Simulation summary

Task: estimate the evGW0@PBEsol result for orthorhombic ordered In₀.₅Al₀.₅P₀.₂₅Sb₀.₅As₀.₂₅ (No. 35).
Answer: computed VBM–CBM gap 0.76 eV